{"compound": "SnPbGe2", "space_group": "R3m", "system": "+1% uniaxial strain along [0001]", "method": "DFT-PBE", "cell parameter a [Å]": 4.457, "c [Å]": 22.10, "ρ_calc [g/cm^3]": 6.174, "mean distance to the closest neighbouring atom [Å]": 2.720, "shortest Pb nearest-neighbour distance [Å]": 2.756, "longest center-to-vertex distance in the Pb coordination polyhedron [Å]": 2.792}
{"compound": "ScNb3", "space_group": "P2/m, no. 10", "system": "uniaxial strain ε = -1% along [100]", "method": "DFT-r2SCAN", "computed E_gap [eV]": 0.0}
{"compound": "4H-silicon carbide", "space_group": "P63mc, no. 186", "system": "uniaxial strain ε = -0.5% along [0001]", "method": "DFT-PBEsol", "cell parameter a [Å]": 3.079, "c [Å]": 10.02, "ρ_calc [g/cm^3]": 3.236, "mean distance to the closest neighbouring atom [Å]": 1.883, "shortest Si nearest-neighbour distance [Å]": 1.882, "longest center-to-vertex distance in the Si coordination polyhedron [Å]": 1.888, "experiment": "unstrained SiC (4H, P63mc): a = 3.08, c = 10.082 Å (298 K), density = 3.21 g/cm³"}
{"compound": "AlIn2GaO6", "space_group": "R3, no. 146", "method": "DFT-PBEsol", "hole effective mass mh* harmonically averaged over directions [m_e]": 1.654}
{"compound": "Tl3AsO3", "space_group": "R3m, no. 160", "method": "SevenNet-l3i5 (machine-learned potential)", "remark": "without LO-TO splitting", "highest optical phonon frequency at Γ [1/cm]": 653}
{"compound": "Fe3CoPtNi", "space_group": "P3m1", "method": "DFT-r2SCAN", "net magnetic moment μ [μB per atom]": 1.8}
{"compound": "Mo2SSe2Te", "space_group": "P3m1", "system": "+1.5% biaxial strain in the (0001) plane", "method": "PBE+D3(BJ)", "remark": "doubtful", "average electron effective mass [m_e]": 0.63}
{"compound": "nickel disilicide", "space_group": "Fm-3m, no. 225", "system": "uniaxial strain ε = -1.5% along [001]", "method": "GFN1-xTB (tight binding)", "lowest zone-center optical phonon frequency (negative if imaginary) [1/cm]": 171.0}
{"compound": "Mo2SeTe3", "system": "sheet, +1.5% equibiaxial in-plane strain", "method": "PBE+D3(BJ)", "mean distance to the closest neighbouring atom [Å]": 2.663, "geometric thickness (center to center of the outermost atoms) [Å]": 10.27, "shortest Te nearest-neighbour distance [Å]": 2.692, "longest center-to-vertex distance in the Te coordination polyhedron [Å]": 2.845}
{"compound": "In5TlBi6", "space_group": "P-4m2, no. 115", "method": "PBE+D3(BJ)", "remark": "doubtful", "DOS within ~0.4 eV of EF [states/eV per atom]": 0.324}
{"compound": "HfVTe4", "system": "sheet", "method": "DFT-PBE", "net magnetic moment μ [μB per atom]": 0.0}
{"compound": "MgZn3S4", "space_group": "Pm-3m, no. 221", "method": "DFT-PBE", "ΔEf [eV atom⁻¹]": -0.8}
{"compound": "Ge2Sn3Si3", "space_group": "R3m, no. 160", "system": "pressurized to 1.5 GPa", "method": "DFT-PBEsol", "volume strain εV [%]": -2.253}
{"compound": "MgSnAs2", "space_group": "P3m1, no. 156", "method": "DFT-PBE", "remark": "without LO-TO splitting", "highest optical phonon frequency at Γ [1/cm]": 309}
{"compound": "AlTaO4", "space_group": "C2/m", "system": "-2.25% uniaxial strain along [010]", "method": "PET-MAD-S 1.6 (machine-learned potential)", "elastic strain energy [meV atom⁻¹]": 5.691, "uniaxial stress σ (positive in tension) [GPa]": -6.936}
{"compound": "MoSSe", "space_group": "P63mc", "system": "+1.6% biaxial strain in the (0001) plane", "method": "PBE+D3(BJ)", "elastic strain energy [meV atom⁻¹]": 6.726, "average in-plane stress (tensile positive) [GPa]": 3.782}